Calculated properties

Compound & Symmetry & Functional & net magnetization [μ_B/atom] \\
\hline
SnBeAg2S4 & I-42m & r2SCAN meta-GGA & 0.00 \\
LuSc3Mo4C8 & R-3m & r2SCAN meta-GGA & 0.00 \\